Simulation summary

BaGa2Si4 in Cmc21 by DFT-r2SCAN → volume 21 Å³ per atom
NaCa3Gd4Ti3Ta4NbO28 in P1 by DFT-r2SCAN → volume 13 Å³ per atom
YMnGa in P-62m, No. 189 by DFT-r2SCAN → volume 21 Å³ per atom
calcium peroxide (CaO2) in C2/c, No. 15 by DFT-r2SCAN → volume 12 Å³ per atom
Li3MnAl3O8 in R-3m, No. 166 by r²SCANh → volume 9 Å³ per atom
Ti2Be3Si in R-3m, No. 166 by DFT-r2SCAN → volume 12 Å³ per atom
LiAl4O5(OH)3 in P21/m, No. 11 by DFT-r2SCAN → volume 8 Å³ per atom
GdCuO2 in R-3m by DFT-HSE06 → volume 16 Å³ per atom